Compound	Case	Theory	Remark	0 K thermochemical threshold energy [eV]
the gas-phase ion-pair formation e⁻ + MeC≡CMe → CH3CCCH2⁺ + H⁻ + e⁻	parent molecule: 2-butyne	PBE0-D3(BJ)//ωB97X-D3(BJ)	not checked against measurements	10.96
gas-phase dissociative ionization e⁻ + Si(iBu)F3 → Si(iBu)F2⁺ + F + 2 e⁻	-	B2GP-PLYP-D3(BJ)//ωB97X-D3(BJ)	not checked against measurements	14.05
reaction BBr2(g) + e⁻ → BBr(g) + Br⁻(g)	-	ωB97M-V//ωB97X-D3(BJ)	not checked against measurements	-0.61
gas-phase dissociative ionization e⁻ + TiEtCl3 → TiCl3 + C2H5⁺ + 2 e⁻	-	r²SCAN-D4//ωB97X-D3(BJ)	not checked against measurements	10.45
GaBr2(CO)⁺ formation from gas-phase GaBr3(CO) (e⁻ + GaBr3(CO) → GaBr2(CO)⁺ + Br + 2e⁻)	-	PBE0-D3(BJ)//ωB97X-D3(BJ)	not checked against measurements	10.89
gas-phase dissociative ionization e⁻ + Ru(EtCp)Et → RuEt⁺ (rearranged) + EtCp + 2 e⁻	-	r²SCAN-D4//ωB97X-D3(BJ)	not checked against measurements	10.86
gas-phase dissociative electron attachment e⁻ + Ga(SiMe3)Cl2 → GaCl2 + SiMe3⁻	-	PBE0-D3(BJ)//ωB97X-D3(BJ)	not checked against measurements	2.34
electron-impact fragmentation of RhFCl2 gas into the cation RhCl2⁺ and the atomic anion F⁻	-	PBE0-D3(BJ)//ωB97X-D3(BJ)	not checked against measurements; a ground state's spin is unsure	9.63
gas-phase dissociative electron attachment e⁻ + Si(nBu)Cl2 → Si(nBu)Cl + Cl⁻	-	B2GP-PLYP-D3(BJ)//ωB97X-D3(BJ)	not checked against measurements	-0.12
dissociative electron capture by Ni(OAc)2 in the gas phase giving Ni(OAc) + OAc⁻	-	PBE0-D3(BJ)//ωB97X-D3(BJ)	not checked against measurements; a ground state's spin is unsure	1.07
the gas-phase dissociative ionization e⁻ + SeMe(SH) → SeMe + SH⁺ + 2 e⁻	-	r²SCAN-D4//ωB97X-D3(BJ)	not checked against measurements	12.75
gas-phase dissociative ionization e⁻ + TeH(OMe) → TeH⁺ + OCH3 + 2 e⁻	-	B2GP-PLYP-D3(BJ)//ωB97X-D3(BJ)	not checked against measurements	10.98
gas-phase dissociative electron attachment e⁻ + AlMe(nPr) → AlMe + nPr⁻	-	B2GP-PLYP-D3(BJ)//ωB97X-D3(BJ)	not checked against measurements	1.78
gas-phase dissociative ionization e⁻ + HfCpH2 → HfCpH + H⁺ + 2 e⁻	-	B2GP-PLYP-D3(BJ)//ωB97X-D3(BJ)	not checked against measurements; a ground state's spin is unsure; a structure keeps a stray imaginary mode	16.67
CHFCl⁻ + Br dissociation channel of electron attachment to an isolated CHFClBr molecule	-	PBE0-D3(BJ)//ωB97X-D3(BJ)	not checked against measurements	1.77
SeO⁺ formation from gas-phase SeO2 (e⁻ + SeO2 → SeO⁺ + O + 2e⁻)	-	ωB97M-V//ωB97X-D3(BJ)	not checked against measurements	13.96
MoBr(CO)3⁻ + Br dissociation channel of electron attachment to an isolated MoBr2(CO)3 molecule	-	r²SCAN-D4//ωB97X-D3(BJ)	not checked against measurements; a ground state's spin is unsure	-0.91
the gas-phase dissociative ionization e⁻ + GaFBr2 → GaBr2 + F⁺ + 2 e⁻	-	CCSD(T)//ωB97X-D3(BJ)	not checked against measurements	22.54
the gas-phase dissociative electron attachment e⁻ + Ir(MeCp)2 → Ir(MeCp)⁻ + MeCp	-	B2GP-PLYP-D3(BJ)//ωB97X-D3(BJ)	not checked against measurements	3.87
reaction WF2Cl(g) + e⁻ → WF2(g) + Cl⁻(g)	-	r²SCAN-D4//ωB97X-D3(BJ)	not checked against measurements; a ground state's spin is unsure	0.88
the gas-phase dissociative ionization e⁻ + AlHEt2 → AlHEt + C2H5⁺ + 2 e⁻	-	CCSD(T)//ωB97X-D3(BJ)	not checked against measurements	11.36
dissociative attachment (e + Mo(NH2) → NH2⁻ + Mo, gas phase)	-	CCSD(T)//ωB97X-D3(BJ)	not checked against measurements; a structure keeps a stray imaginary mode	1.97
dissociative ionization of gaseous SiH2(OSiH3) by electron impact to give SiH2, rearranged SiH3O⁺ and 2 outgoing electrons	-	ωB97M-V//ωB97X-D3(BJ)	not checked against measurements	10.46
AlH3⁻ + PH3 channel of dissociative attachment to AlH3(PH3) in the gas phase	-	r²SCAN-D4//ωB97X-D3(BJ)	not checked against measurements	0.09
reaction YOCl(g) + e⁻ → YCl(g) + O⁻(g)	-	B2GP-PLYP-D3(BJ)//ωB97X-D3(BJ)	not checked against measurements	5.21
dissociative electron capture by BaCl to give Ba + Cl⁻ in the gas phase	-	r²SCAN-D4//ωB97X-D3(BJ)	not checked against measurements	1.47
VCl3 + O⁺ + 2e⁻ channel in the electron ionization of gas-phase VOCl3	-	r²SCAN-D4//ωB97X-D3(BJ)	not checked against measurements	19.82
gas-phase dissociative ionization e⁻ + Rh(Me-amd)(C2H4) → Rh(Me-amd) + C2H4⁺ + 2 e⁻	Me-amd: N,N'-dimethylacetamidinato	B2GP-PLYP-D3(BJ)//ωB97X-D3(BJ)	not checked against measurements; a ground state's spin is unsure; spin-contaminated	12.53
gas-phase ion-pair formation e⁻ + MoO2Cl2(NMe3) → MoO2Cl(NMe3)⁺ + Cl⁻ + e⁻	-	ωB97M-V//ωB97X-D3(BJ)	not checked against measurements	6.73
GaF(OH)⁻ + OH channel of dissociative attachment to GaF(OH)2 in the gas phase	-	ωB97M-V//ωB97X-D3(BJ)	not checked against measurements	1.71
HSCHCH2SH + H⁺ + 2e⁻ channel in the electron ionization of gas-phase HSCH2CH2SH	parent molecule: 1,2-ethanedithiol	CCSD(T)//ωB97X-D3(BJ)	not checked against measurements	17.56
the gas-phase dissociative ionization e⁻ + Si(O)MeCl → SiOCl⁺ + CH3 + 2 e⁻	-	PBE0-D3(BJ)//ωB97X-D3(BJ)	not checked against measurements	13.00